## Sr2ScNbO6 [I4/m]
MACE-MPA-0 (machine-learned potential) results
remark: without LO-TO splitting
top optical phonon: 769 cm-1

## InSb [Cmcm, orthorhombic], +4.5% shear strain between [010] and [100]
DFT-HSE06 results
density of states within about 0.4 eV of the Fermi level: 0.336 states/eV per atom

## MgCdY6Si4 [P4/mmm, tetragonal]
DFT-PBEsol results
energy of formation: -0.46 eV/atom

## Al3NiRu [P3m1, trigonal]
DFT-HSE06 results
energy of formation: -0.61 eV/atom